Computed values

Calculations on YAuS2 (C2/c) with r²SCAN+rVV10 yield an EFG V_zz (Y) of 2.92 ×10²¹ V/m², a (V_xx − V_yy)/V_zz at the Y site of 0.43, an EFG V_zz (S) of 7.53 ×10²¹ V/m², a (V_xx − V_yy)/V_zz at the S site of 0.09, a S NQCC (absolute value) of 12.6 MHz and a highest NQR transition frequency for S of 6.33 MHz.
With r²SCAN+rVV10, we obtain for Ra2SrSe3 (P-3m1) an EFG V_zz (Ra) of -5.71 ×10²¹ V/m², a (V_xx − V_yy)/V_zz at the Ra site of 0.00, an EFG V_zz (Sr) of 1.71 ×10²¹ V/m², a (V_xx − V_yy)/V_zz at the Sr site of 0.00, a Sr NQCC (absolute value) of 12.6 MHz and a highest NQR transition frequency for Sr of 2.11 MHz.
With r2SCAN meta-GGA, we obtain for La2Ag6Zn (P-3m1) an EFG V_zz (Zn) of 1.03 ×10²¹ V/m², a (V_xx − V_yy)/V_zz at the Zn site of 0.00, a Zn NQCC (absolute value) of 3.03 MHz and a highest NQR transition frequency for Zn of 0.908 MHz.
With r2SCAN meta-GGA, we obtain for Na2CaBiH (P4/mmm) an EFG V_zz (Na) of 0.163 ×10²¹ V/m², a (V_xx − V_yy)/V_zz at the Na site of 0.92, a Na NQCC (absolute value) of 0.409 MHz, a highest NQR transition frequency for Na of 0.232 MHz, an EFG V_zz (Ca) of 1.93 ×10²¹ V/m² and a (V_xx − V_yy)/V_zz at the Ca site of 0.00.
Calculations on Y2CuGa2Ge (P-6m2) with r2SCAN meta-GGA yield an EFG V_zz (Y) of 0.49 ×10²¹ V/m², a (V_xx − V_yy)/V_zz at the Y site of 0.00, an EFG V_zz (Cu) of 4.39 ×10²¹ V/m², a (V_xx − V_yy)/V_zz at the Cu site of 0.00, a Cu NQCC (absolute value) of 23.3 MHz and a highest NQR transition frequency for Cu of 11.7 MHz.
Calculations on C17H11Cl2CuN3 (P-1) with r²SCAN+rVV10 yield an EFG V_zz (Cu) of -14.4 ×10²¹ V/m², a (V_xx − V_yy)/V_zz at the Cu site of 0.80, a Cu NQCC (absolute value) of 76.6 MHz and a highest NQR transition frequency for Cu of 42.2 MHz.
With r2SCAN meta-GGA, we obtain for Mg5TaIr6 (Immm) an EFG V_zz (Ta) of 2.51 ×10²¹ V/m², a (V_xx − V_yy)/V_zz at the Ta site of 0.54, a Ta NQCC (absolute value) of 193 MHz and a highest NQR transition frequency for Ta of 40.0 MHz.
Calculations on Sc6Cu7Zn16 (Fm-3m) with r2SCAN meta-GGA yield an EFG V_zz (Sc) of 3.11 ×10²¹ V/m², a (V_xx − V_yy)/V_zz at the Sc site of 0.00, a Sc NQCC (absolute value) of 16.6 MHz and a highest NQR transition frequency for Sc of 3.55 MHz.
With r2SCAN meta-GGA, we obtain for Ca5Ag2Ge (I4/mcm) an EFG V_zz (Ag) of -4.92 ×10²¹ V/m², a (V_xx − V_yy)/V_zz at the Ag site of 0.39, an EFG V_zz (Ge) of 3.18 ×10²¹ V/m², a (V_xx − V_yy)/V_zz at the Ge site of 0.00, a Ge NQCC (absolute value) of 15.1 MHz and a highest NQR transition frequency for Ge of 2.51 MHz.
Calculations on MgPt3(SO4)6 (R3) with r2SCAN meta-GGA yield an EFG V_zz (Mg) of -0.79 ×10²¹ V/m², a (V_xx − V_yy)/V_zz at the Mg site of 0.00, a Mg NQCC (absolute value) of 3.82 MHz and a highest NQR transition frequency for Mg of 1.15 MHz.
With r²SCAN+rVV10, we obtain for K2SeS2 (Cmc21) an EFG V_zz (Se) of -65.3 ×10²¹ V/m², a (V_xx − V_yy)/V_zz at the Se site of 0.33, an EFG V_zz (S) of 25.3 ×10²¹ V/m², a (V_xx − V_yy)/V_zz at the S site of 0.04, a S NQCC (absolute value) of 42.4 MHz and a highest NQR transition frequency for S of 21.2 MHz.
With r²SCAN+U, we obtain for Cu2CrTi3(PO4)6 (P1) an EFG V_zz (Cr) of 0.88 ×10²¹ V/m², a (V_xx − V_yy)/V_zz at the Cr site of 0.65, a Cr NQCC (absolute value) of 3.19 MHz and a highest NQR transition frequency for Cr of 1.71 MHz.
Calculations on Sr3Fe2O5Br2 (I4/mmm) with r²SCAN+U+rVV10 yield an EFG V_zz (Fe) of 5.38 ×10²¹ V/m², a (V_xx − V_yy)/V_zz at the Fe site of 0.00, an EFG V_zz (Br) of 2.86 ×10²¹ V/m², a (V_xx − V_yy)/V_zz at the Br site of 0.00, a Br NQCC (absolute value) of 21.4 MHz and a highest NQR transition frequency for Br of 10.7 MHz.
Calculations on Sn2Bi2Po5 (P-3m1) with r²SCAN+rVV10 yield an EFG V_zz (Bi) of 0.59 ×10²¹ V/m², a (V_xx − V_yy)/V_zz at the Bi site of 0.00, a Bi NQCC (absolute value) of 5.99 MHz and a highest NQR transition frequency for Bi of 0.999 MHz.
With r2SCAN meta-GGA, we obtain for YRh4GaSn2 (R-3m) an EFG V_zz (Y) of -4.87 ×10²¹ V/m², a (V_xx − V_yy)/V_zz at the Y site of 0.00, an EFG V_zz (Ga) of -7.35 ×10²¹ V/m², a (V_xx − V_yy)/V_zz at the Ga site of 0.00, a Ga NQCC (absolute value) of 30.4 MHz and a highest NQR transition frequency for Ga of 15.2 MHz.
With r²SCAN+U, we obtain for LiPbUCl6 (P-31c) an EFG V_zz (Li) of -0.018 ×10²¹ V/m², a (V_xx − V_yy)/V_zz at the Li site of 0.00, a Li NQCC (absolute value) of 0.018 MHz, a highest NQR transition frequency for Li of 0.009 MHz, an EFG V_zz (Pb) of -0.19 ×10²¹ V/m² and a (V_xx − V_yy)/V_zz at the Pb site of 0.00.